First-principles data

According to r2SCAN, rhombohedral SrMgSeTe in #160 has a calculated band-gap energy of 2.41 eV.
According to TASK, rhombohedral BAl$_{3}$Sb$_{4}$ in #160 (under 0.5 GPa pressure) (remark: doubtful: the gap is so narrow that the bands may be crossed or inverted) has a calculated smallest valence-to-conduction band gap at the same k-point of 0.020 eV.
At the PBEsol+D3(BJ) level, Cu2GaBTe2Se2 in C2 shows a directionally averaged hole effective mass (harmonic mean) of 0.197 mₑ and an excess enthalpy over a mechanical mixture of I-4 Cu$_{2}$GaBSe$_{4}$ and I-4 Cu$_{2}$GaBTe$_{4}$ of 22.75 meV per atom.
According to MACE-MPA-0 (machine-learned potential), orthorhombic SnWO$_{5}$ in #38 (remark: without LO-TO splitting) has a top zone-centre optical mode of 838 cm⁻¹.
According to rVV10, trigonal Ti$_{3}$S$_{2}$Se$_{3}$Te in #156 has a bulk modulus B$_{0}$ of 38 GPa.
At the PET-OMat-S (machine-learned potential) level, monoclinic ordered SnS$_{0.5}$Se$_{1.5}$ in #5 shows a lowest q = 0 optical phonon frequency ν$_{opt}$ (minus sign if imaginary) of 34.13 cm⁻¹, an average lattice thermal conductivity at 300 K of 0.982 W/(m K) and an average lattice thermal conductivity of the isotopically pure crystal at 300 K of 0.992 W/(m K).
At the optB88-vdW level, GaB3As3Sb in P3m1 shows an elastic stiffness coefficient c$_{44}$ of 60.95 GPa, a ν$_{VRH}$ of 0.179, a calculated Vickers hardness (empirical relation) of 11.24 GPa, a longitudinal wave speed c$_{L}$ in a polycrystal of 6.004 km s⁻¹, a polycrystalline transverse sound velocity of 3.753 km s⁻¹ and a Debye temperature (elastic) of 473.0 K.
According to r2SCAN, Cs2TeBr6 in I4/mmm has a lowest q = 0 optical phonon frequency ν$_{opt}$ (minus sign if imaginary) of 29.09 cm⁻¹, an average lattice thermal conductivity at 300 K of 0.306 W/(m K), a κ$_{L}$ perpendicular to c at 300 K of 0.306 W/(m K), a lattice thermal conductivity parallel to c (300 K) of 0.306 W/(m K) and an average lattice thermal conductivity of the isotopically pure crystal at 300 K of 0.309 W/(m K).
At the rVV10 level, rhombohedral Mo$_{3}$Te$_{5}$Se in #146 shows a volume of 26.1 Å^3/atom.
According to rev-vdW-DF2, monoclinic ScIn$_{2}$SbTe$_{6}$ in #6 (remark: doubtful: it includes the strain energy of another functional's geometry) has a heat of formation of -0.45 eV atom⁻¹.
At the r2SCAN+D3(BJ) level, CuC4N2H4Cl2 in C2/m shows a d$_{min}$(N–first shell) of 1.336 Å and a first-shell N bond distance (max.) of 1.336 Å.
At the HSE06 level, monoclinic ordered ZrTa$_{0.5}$Nb$_{0.5}$O$_{4}$F in #3 (ε$_{biax}$ = +1.5% in the (001) plane) shows a calculated smallest valence-to-conduction band gap at the same k-point of 4.912 eV, a strain energy E$_{s}$ of 5.712 meV per atom and a ⟨σ$_{∥}$⟩ (tension positive) of 4.501 GPa.
According to MACE-MPA-0 (machine-learned potential), tetragonal Co$_{2}$RuAl$_{3}$ in #123 has a volume of 12.3 Å^3/atom.
According to optB86b-vdW, MgCuZnCdSe4 in I-4 (at 6 GPa) has a near-Fermi-level density of states (DOS, window half-width ≈ 0.2 eV) of 0.581 states/eV per atom.
At the LDA level, rhombohedral ZrNb$_{5}$N$_{6}$ in #155 (remark: doubtful: it includes the strain energy of another functional's geometry) shows a heat of formation of -1.59 eV atom⁻¹.
According to r2SCAN, rhombohedral ordered Cd$_{0.6}$Zn$_{0.4}$S$_{0.2}$Se$_{0.8}$ in #160 (remark: without LO-TO splitting) has a top zone-centre optical mode of 288 cm⁻¹.